Calculated properties

Crystal	Space group	Method	Remark	Bulk modulus [GPa]
Zn5Ir6Al	Immm	r2SCAN	-	234
Zr2SnS2Se4	P3m1	rVV10	-	36
In2ZrC	P6_3/mmc	PET-OMAD-S (machine-learned potential)	doubtful: it relaxed to a cell whose proportions differ from the given one's by over 8%	104
YTiZr6Cu4	I4mm	MACE-MPA-0 (machine-learned potential)	-	94